Compound	Symmetry	Case	Theory	Volume [Å³/atom]
La₂Pd	R3̄m	-	N12	31.3
HfTi2Zn2Al2	Cm	Cm order with 70% unlike pairs	SevenNet-0 (machine-learned potential)	16.5